Calculated properties

Q: What does r²SCAN+D3(BJ) give for trigonal Cd$_{2}$AsCl (P3m1, #156) (under 3 GPa)?
A: The volume is 25.1 Å³ per atom.

Q: What does DFT-PBEsol give for In6Al2P7As (P3m1)?
A: The volume is 24.4 Å³ per atom.

Task: estimate the DFT (r2SCAN) result for Cs$_{2}$AgSbBr$_{6}$ double perovskite (Fm-3m, #225).
Answer: E$_{form}$ -1.36 eV per atom

Task: estimate the DFT (r2SCAN) result for tetragonal CuCoAl$_{2}$ (P4/mmm, #123).
Answer: mean density of states in a window of roughly ±0.2 eV centred on E$_{F}$ 0.278 states/eV per atom, Fermi velocity averaged over the Fermi surface 7.570 10⁵ m/s, spin polarisation in the vicinity of the Fermi level -0.72 % and largest atomic spin magnetic moment 0.795 μB

Task: estimate the DFT-PBEsol result for orthorhombic ordered Cd$_{0.5}$Zn$_{0.5}$O (Pmc2$_{1}$, #26) (biaxial ε$_{∥}$ = +2.25%, (010) plane) (remark: without LO-TO splitting).
Answer: highest-frequency Γ mode without LO–TO splitting 510 1/cm

Task: estimate the DFT (r2SCAN) result for orthorhombic MnCoNi$_{2}$ (Pmmm, #47) (uniaxial [001] strain of -4.5%).
Answer: magnetic moment 0.00 μB/atom

Task: estimate the DFT (r2SCAN) result for a 2D form of ordered SnSe$_{0.5}$Te$_{1.5}$ (keeping the W$_{2}$SeTe$_{3}$ lattice) (remark: doubtful).
Answer: electron work function 5.17 eV

Task: estimate the DFT (r2SCAN) result for Ag.
Answer: density 10.36 g/cc, mean NN distance 2.903 angstrom, unit-cell parameter a 4.105 angstrom and average Ag-site bond length (12 nearest neighbors) 2.903 angstrom
When it is measured, the density is 10.49 g/cm³ (at STP) and a = 4.08 Å (cubic, 300 K).